Crystal, Symmetry, Functional, Result, expt.
MoReB₂, I4₁md, r²SCAN, mass per unit volume 12.45 g/cm3; energy relative to competing phases 143 meV per atom; cohesive energy (E_coh) 6.69 eV/atom; DOS at the Fermi level 0.58 per eV per atom, -
WSb₂O₆, P-3, r2SCAN+D4, mass per unit volume 5.65 g/cm3, "WSb2O6 (tungstibite, P21212): density = 6.9 g/cm³ (single crystal)"